compound	symmetry	functional	shear modulus [GPa]	Young's modulus of elasticity [GPa]
Li4RuGa2	R-3m	r²SCAN	31	76
Ca3Y2Te3Se2	R3m	r²SCAN	31	77
PrScPt4	F-43m	r²SCAN	58	157
Nb₃MoN₄	P6̄m2	r²SCAN	220	544
Ca₃Bi₂O₈	I4₁/a	r²SCAN	49	127
PtAl₃O₆H₂	P3̄m1	r²SCAN	93	246
ScSi₃Te₆	R3	r2SCAN+D4	16	39
ThSiO₄	I4₁/a	r²SCAN	72	192
AlTi(BO₃)₂	R3̄	r2SCAN+U	108	277
Ca₃Cd(O₂)₄	R3̄	r²SCAN	26	73
MgBeSiS₄	I4̄	r²SCAN	26	68
Sm2V2O7	Fd-3m	r2SCAN+U	88	231